Simulation summary

According to PBEsol, tetragonal RuCoNi₂Si₈ [I4/mmm, no. 139] (remark: doubtful: it relaxed to a cell whose proportions differ from the given one's by over 8%) has a density of states within about 0.4 eV of the Fermi energy of 0.307 states/eV per atom.
According to r2SCAN+D3(BJ)-ATM+SOC, a (112̄0) slab of rhombohedral BaCaIrGa [R3m, no. 160] (4.3 Å slab) has a density of states within about 0.2 eV of the Fermi energy of 0.660 states/eV per atom.
At the HSE06 level, rhombohedral Al₂InGa₃PAs₅ [R3, no. 146] shows a cell volume per atom of 23.2 Å3/atom.
According to r2SCAN+SOC, a (110) slab of tetragonal Hf₂MoPd [P4/mmm, no. 123] (7.0 Å slab) (remark: doubtful: it includes the strain energy of another functional's geometry) has a surface energy γ of 2.22 J/m2.
According to GAM, a (010) slab of monoclinic SnGe₄Si [Cm, no. 8] (H-terminated 8.2 Å slab) has a conduction band minimum below the vacuum level of 3.23 eV.
At the HSE06 level, a neutral P vacancy in Y3PO3 [P-1] (28-atom cell) shows a theoretical widest gap in the density of states around E_F of 0.494 eV and a theoretical energy gap between occupied and unoccupied states of 0.000 eV.
According to r2SCAN, a neutral gallium vacancy (V_Ga) (next to 3 N) in hexagonal Ga₃N₂As [P6₃mc, no. 186] (supercell size: 48 atoms) has a mean radial shift ⟨Δr⟩ of the defect's first neighbours (negative if inward) of -0.005 Å and a largest host-atom relaxation distance of 2.235 Å.
At the PBEsol level, tetragonal W₆Nb₅MoPt₄ [I4̄2m, no. 121] shows a ΔH_f of -0.11 eV atom⁻¹.